Simulation summary

Q: What does DFT-PBEsol give for monoclinic HfTiNb$_{2}$N$_{4}$ in P2/m, monoclinic (+1.5% biaxial strain in the (001) plane)?
A: The density of electronic states g(E) within roughly 0.2 eV on either side of the Fermi level is 0.411 states/eV per atom, the energy relative to the unstrained structure is 7.130 meV atom⁻¹ and the half-trace of the in-plane stress tensor (compression negative) is 7.082 GPa.

Task: estimate the WC result for IrPt2Te6 in C2/m.
Answer: density of electronic states g(E) within roughly 0.2 eV on either side of the Fermi level 0.234 states/eV per atom

Q: What does rev-vdW-DF2 give for CdSe in Cmcm (remark: doubtful)?
A: The density of electronic states g(E) within roughly 0.2 eV on either side of the Fermi level is 0.059 states/eV per atom.

Q: What does DFT (LDA) give for hexagonal TiMoTe$_{4}$ in P$\bar{6}$m2, hexagonal (+1% uniaxial strain along [1-100])?
A: The density of electronic states g(E) within roughly 0.2 eV on either side of the Fermi level is 0.339 states/eV per atom.

Q: What does WC give for orthorhombic Sn$_{2}$GeSi in Pmm2, orthorhombic (+0.5% biaxial strain in the (001) plane)?
A: The density of electronic states g(E) within roughly 0.2 eV on either side of the Fermi level is 0.058 states/eV per atom.

Q: What does DFT-PBEsol give for rhombohedral PtCu$_{2}$Al in R$\bar{3}$m, rhombohedral (on the lattice of NiCu2Al)?
A: The density of electronic states g(E) within roughly 0.2 eV on either side of the Fermi level is 0.355 states/eV per atom, the mean Fermi speed is 6.804 10⁵ m/s, the Drude plasma energy ħω_p averaged over directions is 6.852 eV, the intraband plasma energy for polarisation parallel to the basal plane is 7.727 eV, the c-axis Drude plasma frequency is 4.627 eV and the orientation-averaged ρλ product is 8.482 10⁻¹⁶ Ω m².

Task: estimate the revPBE result for PtCoNiSi6 in Imm2.
Answer: density of electronic states g(E) within roughly 0.2 eV on either side of the Fermi level 0.146 states/eV per atom

Q: What does DFT (LDA) give for trigonal WHfS$_{2}$Se$_{2}$ in P3m1, trigonal?
A: The density of electronic states g(E) within roughly 0.2 eV on either side of the Fermi level is 0.170 states/eV per atom.

Task: estimate the DFT-PBEsol result for Fe3NiB2 in Fmm2.
Answer: density of electronic states g(E) within roughly 0.2 eV on either side of the Fermi level 0.853 states/eV per atom, spin polarisation in the vicinity of the Fermi level -15.93 % and largest local magnetic moment (spin contribution) 1.814 μ_B

Task: estimate the DFT-PBEsol result for orthorhombic Ca$_{2}$TiRuO$_{6}$ in Pmm2, orthorhombic.
Answer: density of electronic states g(E) within roughly 0.2 eV on either side of the Fermi level 0.331 states/eV per atom

Q: What does DFT-r2SCAN give for Hf3C2 in P63/mmc (on the lattice of Ti3C2)?
A: The density of electronic states g(E) within roughly 0.2 eV on either side of the Fermi level is 0.152 states/eV per atom.

Task: estimate the DFT (LDA) result for orthorhombic MoAg in Cmmm, orthorhombic (+1% uniaxial strain along [001]).
Answer: density of electronic states g(E) within roughly 0.2 eV on either side of the Fermi level 0.676 states/eV per atom and mean Fermi speed 5.657 10⁵ m/s

Q: What does PBE+D3(BJ) give for In2GaSeS3 in P3m1 (at 4.5 GPa)?
A: The density of electronic states g(E) within roughly 0.2 eV on either side of the Fermi level is 0.448 states/eV per atom.

Task: estimate the DFT-PBE result for NiAs-type molybdenum mononitride (+1.6% biaxial strain in the (11-20) plane).
Answer: density of electronic states g(E) within roughly 0.2 eV on either side of the Fermi level 0.493 states/eV per atom and mean Fermi speed 6.694 10⁵ m/s

Q: What does DFT-PBE give for orthorhombic Fe$_{3}$Ag$_{3}$Ga$_{2}$ in Pmmm, orthorhombic (+3.38% shear strain between [010] and [001])?
A: The density of electronic states g(E) within roughly 0.2 eV on either side of the Fermi level is 0.725 states/eV per atom, the spin polarisation in the vicinity of the Fermi level is -44.08 %, the largest local magnetic moment (spin contribution) is 2.595 μ_B, the energy relative to the unstrained structure is 3.120 meV atom⁻¹ and the shearing stress is 2.021 GPa.

Q: What does DFT-PBEsol give for fct iron platinum?
A: The density of electronic states g(E) within roughly 0.2 eV on either side of the Fermi level is 0.646 states/eV per atom, the mean Fermi speed is 5.147 10⁵ m/s, the spin polarisation in the vicinity of the Fermi level is -34.87 %, the VRH shear modulus G is 110.3 GPa, the E$_{VRH}$ is 286.0 GPa and the elastic stiffness coefficient c$_{11}$ is 445.6 GPa.

Q: What does DFT-PBE give for FePb2TaS6 in Fm-3m?
A: The density of electronic states g(E) within roughly 0.2 eV on either side of the Fermi level is 0.609 states/eV per atom, the spin polarisation in the vicinity of the Fermi level is -33.19 % and the largest local magnetic moment (spin contribution) is 3.207 μ_B.

Q: What does DFT-PBE give for cubic PtNiSi in F$\bar{4}$3m, cubic?
A: The density of electronic states g(E) within roughly 0.2 eV on either side of the Fermi level is 0.512 states/eV per atom and the mean Fermi speed is 5.624 10⁵ m/s.

Q: What does DFT-PBEsol give for cubic LiPtIn$_{2}$ in Fm$\bar{3}$m, cubic?
A: The density of electronic states g(E) within roughly 0.2 eV on either side of the Fermi level is 0.251 states/eV per atom, the mean Fermi speed is 10.68 10⁵ m/s, the VRH shear modulus G is 35.26 GPa, the E$_{VRH}$ is 94.60 GPa, the elastic stiffness coefficient c$_{11}$ is 119.1 GPa and the elastic stiffness coefficient c$_{12}$ is 89.48 GPa.

Q: What does PW91 give for eta-Hf$_{3}$N$_{2}$?
A: The density of electronic states g(E) within roughly 0.2 eV on either side of the Fermi level is 0.314 states/eV per atom.

Task: estimate the AM05 result for SnSiGe2 in R-3m (+1.5% biaxial strain in the (0001) plane).
Answer: density of electronic states g(E) within roughly 0.2 eV on either side of the Fermi level 0.168 states/eV per atom

Task: estimate the DFT-PBE result for orthorhombic tetratantalum hafnium pentacarbide in Immm, orthorhombic (-1% uniaxial strain along [001]).
Answer: density of electronic states g(E) within roughly 0.2 eV on either side of the Fermi level 0.266 states/eV per atom, energy relative to the unstrained structure 1.951 meV atom⁻¹ and uniaxial tensile stress (negative in compression) -5.068 GPa

Task: estimate the rev-vdW-DF2 result for hexagonal Ga$_{2}$SbCl in P$\bar{6}$m2, hexagonal (at 2 GPa).
Answer: density of electronic states g(E) within roughly 0.2 eV on either side of the Fermi level 0.292 states/eV per atom

Q: What does DFT-PBEsol give for trigonal Ba$_{2}$TiNbS$_{6}$ in P$\bar{3}$m1, trigonal (-0.8% uniaxial strain along [1-100]) (remark: doubtful)?
A: The density of electronic states g(E) within roughly 0.2 eV on either side of the Fermi level is 0.111 states/eV per atom.